Simulation summary

As_2O≡Ga• centre near the interface of Al2O3 on cation-terminated In0.5Ga0.5As(001), 0.3 Å into the In0.5Ga0.5As from interface 2, the lower cation-terminated (001) face of In0.5Ga0.5As against Al2O3, Fermi level at the VBM of In0.5Ga0.5As, against H2 molecules by HISS (remark: one site in one model; not checked against measurements) → formation energy of the charge state +1 defect from the hydrogen-passivated site -0.51 eV, formation energy of the charge state 0 defect from the hydrogen-passivated site 0.88 eV
H-covered Cu(110) at a coverage of 1.4 H atoms/nm², starting from the clean surface, removal of one surface atom as CuH(g), lateral cell area of 0.72 nm² by RPBE//r2SCAN+rVV10 (remark: not checked against measurements; an upper bound) → energy required for removal at the least strongly held site found, any ligands being taken from the surface 2.75 eV
SiO2 film on the Si(110) substrate, Si atom (bonded to 4 O at 1.61 to 1.63 Å; 5.5 Å into the amorphous SiO2 from the interface) in a stack by HSE06 ΔSCF (remark: atoms' shifts narrowly missed their lab check; one small model of the interface; the frozen core made Si's shifts 12% too large in test molecules; includes this model's interface dipole) → ΔEB(Si 2p) referenced to the average line position inside the silicon 3.86 eV
rutile TiO2 with 2 In for Ti and 1 O vacancy in 12 formula units, lowest arrangement found, stress-free, space group Pm by HSE06 on r2SCAN+rVV10 geometries (remark: not checked against measurements; the rutile cell can't hold a distortion that may lower it) → calculated bandgap 3.5 eV